Calculated properties

the gas-phase reaction [CaI2]2 → 2 CaI2 by PBE0-D3(BJ) (remark: not checked against measurements) -> ΔH_diss(298 K) 197.5 kJ mol⁻¹, reaction entropy at 298 K and 1 bar 159 J/(mol K)
gas-phase reaction [Ga(iBu)3]2 → 2 Ga(iBu)3 by ωB97M-V//PBE0-D3(BJ) (remark: the dimer is a loose pair) -> ΔH_diss(298 K) 32.2 kJ mol⁻¹, ΔG (298 K, 1 bar) -24 kJ mol⁻¹, ΔG (500 K, 1 bar) -66 kJ mol⁻¹, ΔG (700 K, 1 bar) -108 kJ mol⁻¹
gas-phase reaction [Y(OMe)3]2 → 2 Y(OMe)3 by PBE0-D3(BJ) (remark: not checked against measurements) -> ΔH_diss(298 K) 245.3 kJ mol⁻¹, reaction entropy at 298 K and 1 bar 225 J/(mol K)
gas-phase reaction [InCl2(OEt)]2 → 2 InCl2(OEt) by PBE0-D3(BJ) (remark: not checked against measurements) -> ΔH_diss(298 K) 231.8 kJ mol⁻¹, reaction entropy at 298 K and 1 bar 210 J/(mol K)
gas-phase reaction [BMe2(SMe)]2 → 2 BMe2(SMe) by ωB97M(2)//PBE0-D3(BJ) (remark: not checked against measurements) -> ΔH_diss(298 K) 36.7 kJ mol⁻¹
gas-phase reaction [Al(iPr)3]2 → 2 Al(iPr)3 by r²SCAN-D4//PBE0-D3(BJ) -> ΔH_diss(298 K) 92.0 kJ mol⁻¹
the gas-phase reaction [ScF3]2 → 2 ScF3 by ωB97M-V//PBE0-D3(BJ) (remark: not checked against measurements) -> ΔH_diss(298 K) 238.4 kJ mol⁻¹, ΔG (298 K, 1 bar) 188 kJ mol⁻¹, ΔG (500 K, 1 bar) 152 kJ mol⁻¹, ΔG (700 K, 1 bar) 118 kJ mol⁻¹
gas-phase reaction [Ga(iPr)3]2 → 2 Ga(iPr)3 by r²SCAN-D4//PBE0-D3(BJ) (remark: the dimer is a loose pair) -> ΔH_diss(298 K) 30.1 kJ mol⁻¹
the gas-phase reaction Mo2O4Br4 → 2 MoO2Br2 by r²SCAN-D4//PBE0-D3(BJ) (remark: not checked against measurements) -> dissociation enthalpy ΔH_diss at 298 K 23.5 kJ mol⁻¹
gas-phase reaction [Sc(NMe2)3]2 → 2 Sc(NMe2)3 by r²SCAN-D4//PBE0-D3(BJ) (remark: not checked against measurements) -> ΔH_diss(298 K) 240.6 kJ mol⁻¹
the gas-phase reaction Zr2Cl8 → 2 ZrCl4 by rev-vdW-DF2//PBE0-D3(BJ) (remark: not checked against measurements) -> dissociation enthalpy ΔH_diss at 298 K 27.3 kJ mol⁻¹
gas-phase reaction [Cd(NH2)2]2 → 2 Cd(NH2)2 by CCSD(T)//PBE0-D3(BJ) (remark: not checked against measurements) -> ΔH_diss(298 K) 123.0 kJ mol⁻¹
gas-phase reaction [IrCl(PF3)2]2 → 2 IrCl(PF3)2 by ωB97M(2)//PBE0-D3(BJ) (remark: not checked against measurements) -> ΔH_diss(298 K) 229.8 kJ mol⁻¹
gas-phase reaction Al2I6 → 2 AlI3 by r²SCAN+rVV10//PBE0-D3(BJ) (remark: not checked against measurements) -> dissociation enthalpy ΔH_diss at 298 K 103.4 kJ mol⁻¹
the gas-phase reaction [In(OtBu)3]2 → 2 In(OtBu)3 by ωB97M-V//PBE0-D3(BJ) (remark: not checked against measurements) -> ΔH_diss(298 K) 248.1 kJ mol⁻¹, ΔG (298 K, 1 bar) 181 kJ mol⁻¹, ΔG (500 K, 1 bar) 135 kJ mol⁻¹, ΔG (700 K, 1 bar) 89 kJ mol⁻¹
gas-phase reaction [AlCl2(SMe)]2 → 2 AlCl2(SMe) by PBE0-D3(BJ) (remark: not checked against measurements) -> ΔH_diss(298 K) 216.9 kJ mol⁻¹, reaction entropy at 298 K and 1 bar 203 J/(mol K)